Simulation summary

bct Sn in I4/mmm
functional: PET-OMAD-S (machine-learned potential)
elastic constant C11: 48.72 GPa
elastic constant C12: 54.86 GPa
elastic constant C13: 51.86 GPa
elastic constant C33: 78.21 GPa
elastic constant C44: 11.97 GPa

PbSiP2 in P3m1
functional: PBE+D3(BJ)
remark: doubtful: the cell is unstable against strain in DFT
elastic constant C11: 103.3 GPa
elastic constant C12: 29.38 GPa
elastic constant C13: 5.39 GPa
elastic constant C33: 41.89 GPa
elastic constant C44: -8.84 GPa